First-principles data

Within r2SCAN, the neutral point defect v_{Cs} (next to 6 H) in monoclinic Cs5H4Br (C2/m) (30-atom simulation cell) is found to have a mean outward shift of the defect site's first shell of neighbours of 0.365 Å and a largest shift of a host atom of 0.411 Å.
The neutral point defect Pt_{Cu} in tetragonal Cu4Pd4Pt (I4/mmm) (27-atom simulation cell) was studied in r2SCAN, where its mean outward shift of the defect site's first shell of neighbours equals 0.025 Å and its largest shift of a host atom equals 0.056 Å.
The neutral point defect Zr_{Cu} in cubic CuNi4Zr (F-43m) (24-atom simulation cell) was studied in r2SCAN, where its mean outward shift of the defect site's first shell of neighbours equals 0.029 Å and its largest shift of a host atom equals 0.138 Å.
A neutral N vacancy (next to 6 Mo) in Ti2Mo6CN3 (C2) (36-atom cell) was studied in r2SCAN, where its mean outward shift of the defect site's first shell of neighbours equals -0.085 Å and its largest shift of a host atom equals 0.301 Å.
A neutral Mg-on-Zn antisite (next to 2 Se and 2 Te) in MgZn3Se3Te (Amm2) (32-atom cell) was studied in r2SCAN, where its mean outward shift of the defect site's first shell of neighbours equals 0.087 Å and its largest shift of a host atom equals 0.105 Å.
The neutral point defect v_{P} (next to 4 Ga) in orthorhombic AlGa3P2As2 (Amm2) (32-atom simulation cell) was studied in r2SCAN, where its mean outward shift of the defect site's first shell of neighbours equals -0.122 Å and its largest shift of a host atom equals 0.765 Å.
Within r2SCAN, the neutral point defect Bi_{Hf} in tetragonal BiInPt2Hf2 (I-42d) (24-atom simulation cell) is found to have a mean outward shift of the defect site's first shell of neighbours of 0.063 Å and a largest shift of a host atom of 0.138 Å.
Within r2SCAN, a neutral V vacancy (site 4 of 5) in V11Mo (Immm) (24-atom cell) is found to have a mean outward shift of the defect site's first shell of neighbours of -0.145 Å and a largest shift of a host atom of 0.168 Å.
A neutral Ta vacancy (14-fold site) in Ta7Ir (Pm-3) (32-atom cell) was studied in r2SCAN, where its mean outward shift of the defect site's first shell of neighbours equals -0.008 Å and its largest shift of a host atom equals 0.310 Å.
A neutral Ca-on-Sn antisite in CaLaInSn (F-43m) (32-atom cell) was studied in r2SCAN, where its mean outward shift of the defect site's first shell of neighbours equals 0.185 Å and its largest shift of a host atom equals 0.252 Å.
Within r2SCAN, the neutral point defect Fe_{C} in monoclinic Fe2ScYCGe2 (Cm) (28-atom simulation cell) is found to have a mean outward shift of the defect site's first shell of neighbours of 0.207 Å and a largest shift of a host atom of 0.273 Å.
The neutral point defect v_{La} in tetragonal Rh2LaCa (P4/mmm) (32-atom simulation cell) was studied in r2SCAN, where its mean outward shift of the defect site's first shell of neighbours equals -0.009 Å and its largest shift of a host atom equals 0.295 Å.
A neutral Zr-on-Mo antisite in ZrMoSeTe3 (P3m1) (24-atom cell) was studied in r²SCAN+rVV10, where its mean outward shift of the defect site's first shell of neighbours equals 0.111 Å and its largest shift of a host atom equals 0.133 Å.
The neutral point defect v_{Sr} in tetragonal Sr2Cs2PAs (P4mm) (24-atom simulation cell) was studied in r2SCAN, where its mean outward shift of the defect site's first shell of neighbours equals 0.207 Å and its largest shift of a host atom equals 0.437 Å.
Within r2SCAN, a neutral Pd-on-In antisite (site 2 of 2) in Pt12PdIn3 (P4/mmm) (32-atom cell) is found to have a mean outward shift of the defect site's first shell of neighbours of -0.019 Å and a largest shift of a host atom of 0.052 Å.
Within r2SCAN, the neutral point defect v_{Mn} in orthorhombic MnCa2O4 (Cmce) (28-atom simulation cell) (remark: not the ground state) is found to have a mean outward shift of the defect site's first shell of neighbours of 0.102 Å and a largest shift of a host atom of 0.234 Å.